When an O atom (bonded to 1 Ga and 2 Zn; 2.66 Å from the defect) at interstitial H (charge -1; as a hydroxyl; nearest metals Zn at 2.4 Å, Zn at 2.5 Å, Ga at 2.8 Å, Ga at 2.9 Å and Zn at 2.9 Å) in a-InGaZnO (In:Ga:Zn = 1:3:6) is calculated with r²SCAN (remark: such values missed their lab check; a learned potential made the glass; it may ionize in a larger cell; metals trap two of the electrons, and in HSE06 such forms are almost never as stable as charge +1), the quadrupole coupling C_Q of ¹⁷O is 4.80 MHz and the field-gradient asymmetry η is 0.89.